## monoclinic ordered Ta2.5Nb1.5N3 [C2/m]
PET-OMat-S (machine-learned potential) results
K_0: 286 GPa

## trigonal HfNiAuAl [P-3m1], neutral Al vacancy (VAl) (next to 6 Ni), calculated in a cell of 32 atoms
DFT (r2SCAN) results
DOS near E_F (about ±0.4 eV): 0.446 states/eV per atom

## InGaAl4P2Sb4 [Cm]
DFT (r2SCAN) results
ΔE_f: -0.3 eV atom⁻¹

## Cr2C [R-3m], (11-20) surface, 4.1 Å film
HSE03 results
vacuum work function: 4.0 eV

## SnAsSe3 [P63mc], sheet, 2 layers
rev-vdW-DF2 results
vacuum work function: 5.3 eV

## ilmenite nickel titanium trioxide [R-3], Ag substituting for Ni (AgNi), 1 out of 8
optPBE-vdW results
remark: not the ground state
computed widest DOS gap near the Fermi level E_F: 0.815 eV
computed HOMO-LUMO energy gap ΔE_HL: 0.000 eV

## hexagonal BaAgBi [P-6m2], (11-20) facet, 9.7 Å thick film
hybrid DFT (HSE06) results
computed direct gap E_g,dir: 0.377 eV

## TaPt3S4Se4 [P3m1], Te substituting for S (site 4 of 4), 1 in 12
DFT (r2SCAN) results
DOS near E_F (about ±0.4 eV): 0.211 states/eV per atom

## beta-selenious anhydride, Fe substituting for Se (FeSe) (site 1 of 2), dopant: Fe, 25%
r2SCAN+rVV10 results
lattice parameter a: 5.201 angstrom
unit cell dimension b: 4.570 angstrom
length of lattice vector c: 7.032 angstrom
mean dopant–neighbour distance over the 3 closest atoms: 1.775 angstrom
relative change in mean atomic volume: -2.368 %

## wurtzite-derived beryllium silicon nitride, Sn substituting for Be (SnBe), 1 out of 8
HISS results
computed widest DOS gap near the Fermi level E_F: 3.570 eV
computed HOMO-LUMO energy gap ΔE_HL: 2.452 eV

## monoclinic K2BaCd2Te4 [C2/m], (010) facet, 4.6 Å thick film
DFT (PBEsol) results
average nearest-neighbor distance ⟨d_NN⟩: 2.923 angstrom
distance between the top and bottom atomic planes of the slab: 5.019 angstrom
shortest interatomic distance: 2.661 angstrom

## rhombohedral La8As3Se5 [R-3m]
DFT (r2SCAN) results
lattice parameter a: 8.682 angstrom
length of lattice vector c: 21.32 angstrom